Ba2CoReO6 (Fm-3m), temperature: 300 | Boltzmann equation in PET-OMat, on a structure that the potential relaxed and DFT didn't (remark: without scattering by spins) | BTE-calculated LTC along the b axis at 300 K using a machine-learning force field (MLFF) 4.36 W/(m K) | κL along c at 300 K (MLIP-BTE) 4.36 W/(m K)
K3Ni2O4 (Cmcm), temperature: 300 | Boltzmann equation in PET-OMat, on a structure that the potential relaxed and DFT didn't (remark: without scattering by spins) | BTE-calculated LTC along the b axis at 300 K using a machine-learning force field (MLFF) 1.63 W/(m K) | κL along c at 300 K (MLIP-BTE) 4.30 W/(m K)
Co10Ge3O16 (R-3m), temperature: 300 | Boltzmann equation in PET-OMat, on a structure that the potential relaxed and DFT didn't (remark: without scattering by spins) | BTE-calculated LTC along the b axis at 300 K using a machine-learning force field (MLFF) 7.66 W/(m K) | κL along c at 300 K (MLIP-BTE) 8.50 W/(m K)
Sc4Ga2O (Fd-3m), temperature: 300 | Boltzmann equation in PET-OMat, on a structure that the potential relaxed and DFT didn't (remark: without scattering by electrons or spins; metallic, and in good metals electrons carry most of the heat; the lattice part leaves out scattering by electrons, so may be too high) | BTE-calculated LTC along the b axis at 300 K using a machine-learning force field (MLFF) 1.44 W/(m K) | κL along c at 300 K (MLIP-BTE) 1.44 W/(m K)
Cd2Mn3O8 (C2/m), temperature: 300 | Boltzmann equation in PET-OMat, on a structure that the potential relaxed and DFT didn't (remark: without scattering by spins) | BTE-calculated LTC along the b axis at 300 K using a machine-learning force field (MLFF) 8.32 W/(m K) | κL along c at 300 K (MLIP-BTE) 9.27 W/(m K)
Mn2O6Pb (P-31m), temperature: 300 | Boltzmann equation in PET-OMat, on a structure that the potential relaxed and DFT didn't (remark: without scattering by spins) | BTE-calculated LTC along the b axis at 300 K using a machine-learning force field (MLFF) 13.46 W/(m K) | κL along c at 300 K (MLIP-BTE) 12.21 W/(m K)
MgO10V4 (P-1), temperature: 300 | Boltzmann equation in PET-OMat, on a structure that the potential relaxed and DFT didn't (remark: without scattering by spins) | BTE-calculated LTC along the b axis at 300 K using a machine-learning force field (MLFF) 6.92 W/(m K) | κL along c at 300 K (MLIP-BTE) 6.36 W/(m K)
AgCoF6 (P-1), temperature: 300 | Boltzmann equation in PET-OMat, on a structure that the potential relaxed and DFT didn't (remark: without scattering by spins) | BTE-calculated LTC along the b axis at 300 K using a machine-learning force field (MLFF) 2.12 W/(m K) | κL along c at 300 K (MLIP-BTE) 4.03 W/(m K)